Compound  Symmetry  Theory  Maximum ρλ over the transport axes [×10⁻¹⁶ Ω m²]
Co2Rh7  P-31m  r2SCAN meta-GGA  14.4